First-principles data

With DFT-HSE06, we obtain for interstitial-type H defect near the boundary of non-crystalline La2O3 on non-crystalline HfO2 (distance to interface 1 = 2.6 Å, in a-HfO2, CN(O) = 1 at q = +1, CN(Hf) = 1 and CN(La) = 2 at q = -1) (remark: one site in one model; a metastable level; the H stays a proton, with its electrons on the stack's own atoms; not converged with the cell's size; a charge may be bound only by the small cell; this method missed its lab check; includes rebonding) a charge transition level above the a-La2O3 VBM for 0 → +1, at the fixed geometry of the initial charge state of 2.93 eV, a relaxation energy after the vertical transition from charge 0 to +1 of 1.29 eV and a mass-weighted distortion ΔQ (+1/0) of 6.4 amu^½ Å.